Q: What does r2SCAN+rVV10 give for the etch step (*O)2SiF2 + CHF3(g) → (*O)SiF3 + *OCHF2 (CHF3 breaking the Si-O back bond) on SiO$_2$(0001) (α-quartz, 9.7 geminal SiOH/nm²) (1.44 nm² cell) (remark: this method missed its lab check on barriers)?
A: The activation barrier (from the adsorbed state) is 2.79 eV, the transition-state energy (relative to the separated reactants) is 2.43 eV and the reverse barrier is 1.13 eV.

Task: estimate the PBE0-D3(BJ) result for gaseous Rh(EtCp)(cod) (cod: 1,5-cyclooctadiene).
Answer: shortest Rh-C distance (centre to ligand) 2.096 Å, longest Rh-C distance (centre to ligand) 2.283 Å, intrinsic atomic orbital charge on the central Rh 0.72 e and Bader charge on the central Rh 0.48 e

Q: What does DFT-PBEsol give for perovskite CaTiO$_3$ with 1 Y_Ti and 1 Ta_Ti substitutions in 8 formula units (lowest arrangement found, stress-free, space group P1, pseudocubic axes a ≤ b ≤ c) (remark: not checked against measurements)?
A: The lattice constant a is 3.853 Å, the lattice constant b is 3.856 Å, the lattice constant c is 3.887 Å, the volume per formula unit is 57.74 Å³, the mean bond angle at the anions that join octahedra is 150.3 degrees and the largest deviation of a cell angle from 90° is 1.5 degrees.

Q: What does LAK on r2SCAN geometries give for an In atom (bonded to 5 O; 2.70 Å from the defect) at an O vacancy (charge 0; the missing O was bonded to 3 In and 1 Ga; nearest metals In at 1.5 Å, Ga at 1.8 Å, In at 2.6 Å, In at 2.7 Å and Ga at 3.2 Å) in low-density a-InGaZnO$_4$ (ρ = 5.53 g/cm³) (remark: such values missed their lab check, which had only other elements; a learned potential made the glass; includes a lasting rearrangement of the glass)?
A: The quadrupole coupling C_Q of ¹¹⁵In is -254 MHz.

Q: What does DFT-PBEsol give for CdPd [P4/mmm] (r2SCAN structure)?
A: The mean Fermi velocity is 11.7 ×10⁵ m/s.

Task: estimate the LAK result for In$_2$RhBa [Cmcm] (r2SCAN structure, axes a < c < b).
Answer: ballistic conductance per area (across the (111) plane) 0.400 ×10¹⁵ S/m²

Task: estimate the PBEsol (partly with r2SCAN force constants) + T-matrix and Boltzmann transport result for S$_{\mathrm{C}}$ in 4H-SiC [P6$_3$mc] (4H polytype, hexagonal (h) C site, neutral, 1e20 defects/cm³, 300 K, relaxation-time approximation) (remark: the same calculation in r2SCAN missed its lab check; from a small supercell, whose images affect the defect strongly).
Answer: phonon frequency (below which 50% of the heat is carried) 3.2 THz and phonon mean free path (below which 50% of the heat is carried) 1400 nm

Q: What does PBE0-D3(BJ) give for the gas-phase reaction [AlMe2(OAc)]2 → 2 AlMe2(OAc) (remark: not checked against measurements)?
A: The dissociation enthalpy at 298 K is 121.1 kJ/mol and the reaction entropy at 298 K and 1 bar is 180 J/(mol K).

Q: What does vdW-DF2 give for pyridine adsorbed on Mo(110), with half a layer of O in threefold hollows (2×1) (coverage 0.89 per nm², intact)?
A: The shortest bond from adsorbate N to surface Mo is 2.50 Å.

Task: estimate the DFT (LDA) result for (Al + F)-doped rutile TiO$_2$ (8-f.u. cell, 1 Ti replaced with Al, 1 O replaced with F) (lowest arrangement found, (110) film at 0% biaxial strain, space group Cm, the ideal rutile cell's axes a ≤ b, single domain at 0 K and fixed strain) (remark: the same calculation in r2SCAN+rVV10 missed its lab check; the cell is polar, so this may be a frozen ferroelectric's response; undoped rutile TiO2 comes out much too soft).
Answer: lowest principal static permittivity 69.2, middle principal static permittivity 94.5 and highest principal static permittivity 122

Q: What does DFT (LDA) give for perovskite (SrTiO$_3$)_8 containing 7 substitutional Sn at Ti positions (one quasi-random cell, stress-free, space group P-1, pseudocubic axes a ≤ b ≤ c, single domain at 0 K and fixed strain) (remark: not checked against measurements; omits the quantum motion that keeps real SrTiO3 non-polar)?
A: The permittivity between fields of ±1 MV/cm (along a) is 20.8, the polarization induced by 1 MV/cm (along a) is 1.75 μC/cm² and the energy density stored at 1 MV/cm (along a) is 0.88 J/cm³.

Q: What does PBEsol on HSE06 geometries give for an O vacancy (charge +2; 0.2 Å into the monoclinic HfO2 from the interface; nearest its centre are O at 1.3 Å, Si at 1.5 Å and O at 1.7 Å) in a stack of monoclinic HfO2(001) on amorphous SiO2 (remark: atoms' shifts narrowly missed their lab check; one small model of the interface; includes a wider rearrangement of the stack; atoms move off their sites; the defect has rebonded away from its first site; not converged with the cell's size)?
A: The initial-state O 1s binding-energy shift caused by the defect (one atom 2.8 Å from the defect's centre) is 0.81 eV, the initial-state O 1s binding-energy shift caused by the defect (one atom 2.9 Å from the defect's centre) is 0.69 eV, the initial-state O 1s binding-energy shift caused by the defect (one atom 3.0 Å from the defect's centre) is 0.71 eV, the initial-state O 1s binding-energy shift caused by the defect (one atom 3.1 Å from the defect's centre, the lower in value of 2 sorts there) is 0.38 eV, the initial-state O 1s binding-energy shift caused by the defect (one atom 3.1 Å from the defect's centre, the higher in value of 2 sorts there) is 0.60 eV and the initial-state O 1s binding-energy shift caused by the defect (one atom 3.2 Å from the defect's centre) is 0.27 eV.

Q: What does r2SCAN ΔSCF on r2SCAN+rVV10 geometries give for an N atom (in C8H25MoN4; bonded to 2 C and Mo; one of 2 alike) of reacted Mo(NMe2)4 (turned into C8H25MoN4 (with H from the slab, on O)) on am-Al$_2$O$_3$ with a surface OH concentration of 7.2 per nm² (coverage 0.90 per nm²) (remark: not checked against measurements; one small patch, and a learned potential made the glass; the surface is metastable, as it has a lower form; other products may be lower)?
A: The core-level N 1s binding-energy shift (relative to N bonded to 2 C and Mo in gaseous Mo(NMe2)4) is 0.84 eV, the initial-state part of the N 1s shift (relative to N bonded to 2 C and Mo in gaseous Mo(NMe2)4) is 1.62 eV and the final-state (screening) part of the N 1s shift (relative to N bonded to 2 C and Mo in gaseous Mo(NMe2)4) is -0.78 eV.

Task: estimate the r2SCAN+rVV10 result for a substrate-free HfO$_2$ film with a thickness of 5 cation layers, cut parallel to the (111) plane of the polar Pca21 crystal (polar axis c, with 3 H2O taken up on each face per 45 Å² cell) (remark: not checked against measurements; includes the effect of the field from its faces' net charge).
Answer: excess energy per surface area (mean of both faces, relative to the crystal and free H2O at 0 K) 0.166 J/m² and energy relative to the bulk monoclinic (P21/c) phase and free H2O at 0 K 91.4 meV per cation

Task: estimate the PBE0-D3(BJ)//ωB97X-D3(BJ) result for the gas-phase dissociation ZrCl(OMe) → ZrCl + OCH3 (remark: not checked against measurements; a ground state's spin is unsure).
Answer: bond dissociation energy at 0 K 5.02 eV

Task: estimate the r2SCAN-D4//ωB97X-D3(BJ) result for the reaction Ir(CO)$_3$(g) → Ir(CO)$_2$(g) + CO(g) (remark: not checked against measurements).
Answer: bond dissociation energy at 0 K 1.82 eV